Calculated properties

Task: estimate the DD-PBE0 on HSE06 geometries result for C on O's site next to a vacancy of O in bixbyite In2O3 (space group Ia-3) (charge +1, spin 1/2, about C1 symmetry, nucleus: In with 5 O at 2.12 to 2.23 Å and 1 C at 2.45 Å, 2.45 Å from the atom with the most spin) (remark: this charge is never the stable one; the isotropic part lacks core polarization).
Answer: isotropic ¹¹⁵In hyperfine coupling a 322 MHz and axial ¹¹⁵In hyperfine coupling b (A∥ = a + 2b) 36.6 MHz